r2SCAN run on Mg5 Pt1 Zn4 in P4/mmm finished: states at the Fermi level = 0.27 per eV per atom
r2SCAN run on Lu1 Pt2 Si2 in P4/nmm finished: states at the Fermi level = 0.45 per eV per atom
r2SCAN run on Ga2 Zn7 in P-31m finished: states at the Fermi level = 0.26 per eV per atom
r2SCAN run on Ag4 Al3 in P-1 finished: states at the Fermi level = 0.23 per eV per atom
r2SCAN run on Ta2MoB6 in P6/mmm finished: states at the Fermi level = 0.32 per eV per atom
r2SCAN run on Ga9 Mn13 in C2/m finished: states at the Fermi level = 0.65 per eV per atom
r2SCAN run on LaCoPO (lanthanum cobalt oxyphosphide) in P4/nmm finished: states at the Fermi level = 0.22 per eV per atom
r2SCAN run on Au1 Ir1 Zr4 in P4/mmm finished: states at the Fermi level = 0.59 per eV per atom
r2SCAN run on Mn1 Pa2 S4 Se1 in C2/m finished: states at the Fermi level = 0.095 per eV per atom
r2SCAN+rVV10 run on BaCoGe in Cmme finished: states at the Fermi level = 0.49 per eV per atom
r2SCAN run on SrV2As2 in I4/mmm finished: states at the Fermi level = 0.42 per eV per atom
r2SCAN run on Ba2 Cu1 Ge4 Zn3 in P-4m2 finished: states at the Fermi level = 0.30 per eV per atom
r2SCAN run on Ga1 Mg1 Y4 Zn2 in R-3m finished: states at the Fermi level = 0.80 per eV per atom
r2SCAN run on Hf1 Mn1 Ti2 in Immm finished: states at the Fermi level = 0.61 per eV per atom
r2SCAN run on Co7 Ge6 Hf4 in Im-3m finished: states at the Fermi level = 0.37 per eV per atom
r2SCAN run on Mn1 Ta1 Ti1 in Imma finished: states at the Fermi level = 0.54 per eV per atom
r2SCAN run on Ag2Zn7Ga2 in C2/m finished: states at the Fermi level = 0.24 per eV per atom
r2SCAN run on Hf1 Ni2 Pd2 Sb4 Zr2 in Pm finished: states at the Fermi level = 0.27 per eV per atom
r2SCAN run on Co3 Hf2 Zr1 in Cmmm finished: states at the Fermi level = 0.43 per eV per atom
r2SCAN+rVV10 run on HfTe3 (hafnium tritelluride) in P2_1/m finished: states at the Fermi level = 0.30 per eV per atom
r2SCAN+rVV10 run on La2YSe3 in Fddd finished: states at the Fermi level = 0.56 per eV per atom
r2SCAN run on As1 Pd2 Y5 in I4/mcm finished: states at the Fermi level = 0.53 per eV per atom
r2SCAN run on As3 Au1 Pt4 Sr2 in P-4m2 finished: states at the Fermi level = 0.40 per eV per atom
r2SCAN run on N4 Ti3 Zr1 in Cmmm finished: states at the Fermi level = 0.42 per eV per atom